r2SCAN gives Cd replacing Al (Cd_{Al}) (3-fold site) in rhombohedral NiAl3 [R-3m] (16.7% Cd) a DOS near E_F (about ±0.4 eV) of 0.399 states/eV per atom.
PBEsol gives tetragonal CoPdPt2Ge2Si2 [I4mm] a DOS near E_F (about ±0.4 eV) of 0.236 states/eV per atom and a mixing energy relative to PdPtGeSi and CoPtGeSi in the P4mm structure of -16.35 meV per atom.
rSCAN predicts that Cl replacing N (Cl_{N}) in orthorhombic Hf3AlN [Cmcm] (1 in 6) has a DOS near E_F (about ±0.4 eV) of 0.425 states/eV per atom.
PBE+rVV10L gives H replacing O (H_{O}) in tetragonal CsOs2O6 [I4_1/amd] (1 in 24) a DOS near E_F (about ±0.4 eV) of 0.561 states/eV per atom.
vdW-DF2 gives Cu replacing Zn (Cu_{Zn}) in CsCl-type LaZn [Pm-3m] (1 in 16) a DOS near E_F (about ±0.4 eV) of 0.956 states/eV per atom.
PBEsol gives neutral interstitial N (N_{i}) in hexagonal LuThAl6 [P-6m2] (24-atom cell) a DOS near E_F (about ±0.4 eV) of 0.415 states/eV per atom.
PBEsol predicts that the neutral Ru vacancy (V_{Ru}) (site 2 of 2) in hexagonal ZrRu2 [P6_3/mmc] (36-atom cell) has a DOS near E_F (about ±0.4 eV) of 1.013 states/eV per atom.
r²SCAN+SOC predicts that Hf substituting for W in WMoGe2Si2 [Amm2] (25% Hf) has a DOS near E_F (about ±0.4 eV) of 0.218 states/eV per atom.
PBEsol gives BaSi2 [P6/mmm] a DOS near E_F (about ±0.4 eV) of 0.526 states/eV per atom.
PBE gives the neutral Cu vacancy (V_{Cu}) (site 1 of 2) in famatinite Cu3SbS4 [I-42m] (32-atom cell) a DOS near E_F (about ±0.4 eV) of 0.343 states/eV per atom.
LDA predicts that Sb substituting for Ge (next to 4 Si) in Si5Ge4Sn [R3m] (8.33% Sb) has a DOS near E_F (about ±0.4 eV) of 0.173 states/eV per atom.
PBE predicts that tetragonal IrRh4Al5 [P4/m] (remark: doubtful) has a DOS near E_F (about ±0.4 eV) of 0.270 states/eV per atom.
PBEsol gives O replacing N (O_{N}) (next to 3 Ta and 3 W) in trigonal TiTaWN3 [P3m1] (1 in 12) a DOS near E_F (about ±0.4 eV) of 0.275 states/eV per atom.
PBE+D3(BJ) predicts that Ag3O4 [P21/c] (remark: doubtful) has a DOS near E_F (about ±0.4 eV) of 0.410 states/eV per atom.
PBEsol gives Zr replacing Na (Zr_{Na}) in tetragonal NaGa4 [I4/mmm] (1 in 5) a DOS near E_F (about ±0.4 eV) of 0.276 states/eV per atom.
PBEsol gives orthorhombic Pt3Zn3Sn2 [Pmm2] a DOS near E_F (about ±0.4 eV) of 0.311 states/eV per atom.
PBE gives F replacing C (F_{C}) (next to 3 Mo and 3 Ti) in trigonal TiMo3CN3 [P3m1] (25% F) a DOS near E_F (about ±0.4 eV) of 0.480 states/eV per atom.
PBE+D3(BJ) predicts that a neutral S-on-Hf antisite (S_{Hf}) (next to 3 Se and 3 Te) in trigonal Hf2SSe2Te [P3m1] (24-atom cell) has a DOS near E_F (about ±0.4 eV) of 0.170 states/eV per atom.
PW91 predicts that C15 LaPt2 [Fd-3m] has a DOS near E_F (about ±0.4 eV) of 0.499 states/eV per atom.
PBEsol predicts that Zn replacing Si (Zn_{Si}) in B20 MnSi [P2_13] (6.25% Zn) has a DOS near E_F (about ±0.4 eV) of 0.772 states/eV per atom, a spin polarisation in the vicinity of the Fermi level of -18.34 %, a total spin moment per cell of 16.27 μ_B and a largest atomic spin magnetic moment of 1.368 μ_B.
PBEsol gives the neutral vanadium vacancy (Vac_{V}) in trigonal HfVN2 [P3m1] (under +2.4% of biaxial strain in the (0001) plane, 36-atom cell) a DOS near E_F (about ±0.4 eV) of 0.432 states/eV per atom.
PBE predicts that Pt substituting for Cu in Co2NiCu [Pmm2] (12.5% Pt) has a DOS near E_F (about ±0.4 eV) of 1.106 states/eV per atom, a spin polarisation in the vicinity of the Fermi level of -67.35 %, a total spin moment per cell of 30.95 μ_B and a largest atomic spin magnetic moment of 1.648 μ_B.
WC predicts that Mn replacing Ni (Mn_{Ni}) (site 4 of 4) in orthorhombic Fe3Pt3Pd2Ni4 [Pmm2] (25% Mn) has a DOS near E_F (about ±0.4 eV) of 0.975 states/eV per atom, a spin polarisation in the vicinity of the Fermi level of -43.43 %, a total spin moment per cell of 16.39 μ_B and a largest atomic spin magnetic moment of 3.489 μ_B.
PBE gives W replacing vanadium (W_{V}) in rutile VO2 (1 in 8) a DOS near E_F (about ±0.4 eV) of 0.473 states/eV per atom, a spin polarisation in the vicinity of the Fermi level of 84.85 %, a total spin moment per cell of 8.998 μ_B and a largest atomic spin magnetic moment of 1.330 μ_B.
PBEsol gives a neutral Ga vacancy (next to 4 As) in Ga2AsSb [R3m] (32-atom cell) a DOS near E_F (about ±0.4 eV) of 0.242 states/eV per atom.
PBE gives Mg replacing Fe (Mg_{Fe}) in orthorhombic HFeSe2 [Pnnm] (under +0.8% of biaxial strain in the (001) plane (on the ordered crystal's own axes), 25% Mg) (remark: doubtful: the average over energy may be far from the value at the Fermi level itself, and can even change the other way) a DOS near E_F (about ±0.4 eV) of 0.511 states/eV per atom and a spin polarisation in the vicinity of the Fermi level of -42.54 %.
LDA predicts that monoclinic TaNbW2Se7Te [Cm] has a DOS near E_F (about ±0.4 eV) of 0.464 states/eV per atom and a mixing energy relative to Nb2W2Se7Te and Ta2W2Se7Te in the Cm structure of 1.461 meV per atom.
PBE gives orthorhombic Hf4CN [Cmmm] a DOS near E_F (about ±0.4 eV) of 0.483 states/eV per atom.
PBE predicts that W replacing Nb (W_{Nb}) (site 2 of 2) in trigonal KBa2Nb3O9 [P-3m1] (16.7% W) has a DOS near E_F (about ±0.4 eV) of 0.219 states/eV per atom.
PBE+D3(BJ) gives P replacing S (P_{S}) (site 5 of 7) in trigonal W3TaS7Se [P3m1] (4.76% P) a DOS near E_F (about ±0.4 eV) of 0.206 states/eV per atom.
WC predicts that orthorhombic CoNi2Si6 [Immm] has a DOS near E_F (about ±0.4 eV) of 0.189 states/eV per atom.
r2SCAN predicts that monoclinic Ni3In2Sb2 [Cm] has a DOS near E_F (about ±0.4 eV) of 0.442 states/eV per atom.